DFT results

At the HSE12 level, cubic Ti₄Co₇Ge₆ [Im-3m] shows a density of states N(E) averaged over approximately EF ± 0.4 eV of 0.594 states/eV per atom.